Simulation summary

- ordered Ba0.25Sr0.75O2 in Pmm2: SevenNet-0 (machine-learned potential) elastic-constant Debye temperature TD 263.6 K
- Ag2HgGeO2Te2 in C2: r2SCAN V/N 21.8 Å3/atom